{"formula": "Pd₂InSn", "sg": "P4/mmm", "xc": "N12", "energy of formation [eV per atom]": -0.57}